{"formula": "amorphous InGaZnO4 generated with a cooling rate of 270 K/ps", "case": "Ga atom (bonded to 4 O at 1.82 to 1.86 Å), defect-free, quenched sample 5", "xc": "DFT (r2SCAN)", "remark": "such values missed their lab check; a learned potential made the glass", "⁷¹Ga quadrupolar coupling constant C_Q [MHz]": 15.4, "quadrupole asymmetry parameter η": 0.68}
{"formula": "In-Ga-Zn oxide (amorphous, 1:3:2 metal atomic ratio)", "case": "Ga atom (bonded to 4 O; 3.87 Å from the defect) at an O vacancy (charge +2; the missing O was bonded to 1 In, 1 Ga and 1 Zn; nearest metals In at 2.2 Å, Ga at 2.5 Å, Zn at 2.7 Å, Zn at 3.0 Å and Ga at 3.8 Å)", "xc": "LAK on r2SCAN geometries", "remark": "such values missed their lab check; a learned potential made the glass; includes a lasting rearrangement of the glass", "⁷¹Ga quadrupolar coupling constant C_Q [MHz]": -18.2}
{"formula": "In-Ga-Zn oxide (amorphous, 2:1:1 metal atomic ratio)", "case": "Ga atom (bonded to 6 O at 1.90 to 2.27 Å), defect-free, quenched sample 3", "xc": "r2SCAN with semicore states", "remark": "such values missed their lab check; a learned potential made the glass", "⁷¹Ga quadrupolar coupling constant C_Q [MHz]": 10.7}
{"formula": "amorphous Ga2O3", "case": "Ga atom (bonded to 4 O; to 5 O without the defect; 3.38 Å from the defect) at an O vacancy (charge 0; the missing O was bonded to 4 Ga; nearest metals Ga at 1.4 Å, Ga at 2.0 Å, Ga at 2.1 Å, Ga at 2.2 Å and Ga at 3.4 Å)", "xc": "DFT (r2SCAN)", "remark": "such values missed their lab check; a learned potential made the glass", "⁷¹Ga quadrupolar coupling constant C_Q [MHz]": -20.1, "quadrupole asymmetry parameter η": 0.64}